Computed values

Gd$_{2}$O$_{3}$ (gadolinium oxide), slab cut parallel to the (11$\bar{2}$0) plane, ca. 7 Å thick, outermost gadolinium exchanged for lanthanum
functional: HSE
largest on-site spin moment: 6.844 Bohr magnetons

tetragonal ZnAgYLa(1 1 0) slab (space group P4mm), slab thickness = 7.7 Å
functional: r²SCAN
surface energy per unit area: 0.98 J/m^2

HfRuPdGa (space group I-4m2)
functional: HSE
density of states within about 0.4 eV of the Fermi energy: 0.221 states/eV per atom

monoclinic Al$_{2}$B$_{4}$N$_{5}$As (space group Cm), neutral Al vacancy defect (Vac$_\text{Al}$) (site 2 of 2), 24-atom host supercell, chemical potentials taken from the elemental phases
functional: OFR2
remark: doubtful: it includes the strain energy of another functional's geometry
formation energy: 4.85 eV

WTaS$_{3}$Se, freestanding sheet
functional: r²SCAN+SOC
vacuum work function: 5.67 eV

Sr2SnO4 (space group P42/ncm), K substituting for Sr, 1 in 8
functional: MVS
total magnetization of the cell: 1.038 Bohr magnetons
largest on-site spin moment: 0.150 Bohr magnetons

monoclinic MoW$_{3}$S$_{7}$Se (space group Pm), neutral W on the S site (W$_\text{S}$) (site 5 of 7), 24-atom supercell
functional: r²SCAN+rVV10
average outward displacement of the defect's nearest neighbors: -0.029 Å
maximum displacement of a host atom from its unrelaxed position: 0.182 Å

Bi$_{4}$Pt$_{2}$Rh, slab cut parallel to the (001) plane, ~12 Å thick, indexed on the ordered crystal's axes, outermost Bi replaced by Sb
functional: DFT-LDA
calculated band-gap energy: 0.00 eV

Mg4HfZr3Cu3AgIn4 (space group R3m)
functional: r²SCAN
calculated band-gap energy: 0.00 eV

orthorhombic NiGe (space group Pnma), (001) surface, 11.5 Å film
functional: GGA-PBEsol
vacuum work function: 4.46 eV

trigonal Fe$_{2}$Ti$_{3}$Zr$_{6}$Hf$_{3}$Se$_{4}$ (space group P31m)
functional: GGA-PBEsol
formation enthalpy: -0.68 eV/atom

rhombohedral SnCuAu$_{2}$ (space group R3m), Li-for-Au substitution (Li$_\text{Au}$) (10-fold site), 1/16 substitution
functional: PET-MAD-S 1.6 (machine-learned potential)
substitution energy: -0.55 eV

Mg2Pt3Al (space group Cmmm), Cd substituting for Mg (site 3 of 3), 1 in 12
functional: r²SCAN
density of states within about 0.4 eV of the Fermi energy: 0.223 states/eV per atom

tetragonal LaPt$_{2}$B$_{2}$C (lanthanum platinum borocarbide) (space group I4/mmm), (1 0 0) surface plane, slab thickness = 7.7 Å
functional: PET-MAD-S 1.6 (machine-learned potential)
surface energy per unit area: 1.79 J/m^2

tetragonal Ir$_{2}$Hf$_{2}$Ca(1 0 0) slab (space group I4/mmm), slab thickness = 8.8 Å
functional: GGA-PBEsol
vacuum work function: 3.55 eV

In3Ga3P2Sb4 (space group Cm), Pb substituting for In (site 1 of 3), 1 in 9
functional: mBEEF
density of states within about 0.4 eV of the Fermi energy: 0.127 states/eV per atom

orthorhombic ZnHgCd$_{2}$S$_{4}$ (space group Pmm2), neutral Cd vacancy defect (Vac$_\text{Cd}$), 32-atom host supercell, chemical potentials taken from the elemental phases
functional: HSE
remark: doubtful: it includes the strain energy of another functional's geometry
formation energy: 4.93 eV

cubic In$_{2}$Zr$_{6}$N(1 1 1) slab (space group Fm$\bar{3}$m), slab thickness = 5.1 Å
functional: HSE
remark: doubtful
density of states within about 0.2 eV of the Fermi energy: 0.927 states/eV per atom

DyCu2Si2 (space group I4/mmm)
functional: HISS
calculated band-gap energy: 0.00 eV

tetragonal Zn$_{5}$S$_{2}$SeTe$_{2}$(1 0 0) slab (space group I$\bar{4}$m2), slab thickness = 8.1 Å
functional: MACE-MPA-0 (machine-learned potential)
surface energy per unit area: 0.23 J/m^2

trigonal Pt$_{2}$Sn$_{2}$TaSe$_{10}$ (space group P$\bar{3}$m1), neutral F interstitial defect (F$_\text{i}$), 45-atom supercell
functional: r²SCAN+D3(BJ)
maximum displacement of a host atom from its unrelaxed position: 1.084 Å

orthorhombic GaVO$_{4}$ (gallium vanadate) (space group Cmcm), (1 1 0) surface plane, slab thickness = 13.8 Å
functional: vdW-DF-C09
valence band maximum below the vacuum level: 4.15 eV

tetragonal tungsten trioxide (space group P4/ncc), Pd-for-W substitution (Pd$_\text{W}$), 1/8 substitution
functional: r²SCAN
total magnetization of the cell: 2 Bohr magnetons
largest on-site spin moment: 0.872 Bohr magnetons

hexagonal BiSnCs(10$\bar{1}$0) slab (space group P6$_{3}$mc), slab thickness = 15.8 Å
functional: r²SCAN
avg. NN distance r$_{NN}$: 3.295 Å
slab thickness between the outermost nuclei: 15.36 Å
minimum atomic pair distance r$_{min}$: 2.906 Å

orthorhombic CuPd$_{3}$Fe(1 0 0) slab (space group Cmcm), slab thickness = 3.9 Å
functional: HSE
remark: doubtful: the cells may be in different spin or electronic states, so their differences needn't come from the stated change
net magnetic moment μ: 0.87 μ_B/atom

cubic Al$_{2}$Mo$_{3}$C (space group P4$_{1}$32), Cd-for-Mo substitution (Cd$_\text{Mo}$), 1/12 substitution
functional: SCAN
density of states within about 0.4 eV of the Fermi energy: 0.557 states/eV per atom

ZnO (space group P3m1), neutral O vacancy (site 1 of 6), 36-atom cell, O-rich
functional: GGA-PBEsol
formation energy: 3.79 eV

orthorhombic ordered Sc$_{0.5}$In$_{0.5}$N(1 0 0) slab (space group Pmma), slab thickness = 11.3 Å
functional: LAK
remark: doubtful: the gap is so narrow that the bands may be crossed or inverted
calculated band-gap energy: 0.13 eV

tetragonal CoFe$_{2}$(1 1 0) slab (space group I4/mmm), slab thickness = 4.0 Å
functional: r²SCAN
net magnetic moment μ: 2.59 μ_B/atom

SrCa2Te3 (space group Immm), (001) surface, 13.6 Å film
functional: GGA-PBEsol
valence band maximum below the vacuum level: 4.41 eV

tetragonal Al$_{3}$Co(1 0 0) slab (space group P4$_{2}$/mnm), slab thickness = 9.3 Å
functional: HSE
calculated band-gap energy: 0.00 eV

triclinic Nb$_{2}$Li$_{6}$PO$_{6}$ (space group P1), two solute atoms far from each other
functional: DFT-LDA
calculated HOMO-LUMO energy gap ΔE$_{HL}$: 0.214 eV